formula & symmetry & theory & lowest zone-centre optic mode frequency (negative when imaginary) [cm-1] \\
\hline
K2ZrTaC6 & No. 225 & MACE-MPA-0 (machine-learned potential) & -52.42 \\
V2Al & No. 139 & DFT-HSE06 & 284.3 \\
WNbSi4C6 & No. 156 & SevenNet-0 (machine-learned potential) & 56.57 \\
Y2Co2CPb2 & No. 12 & PET-OMat-S (machine-learned potential) & 62.19 \\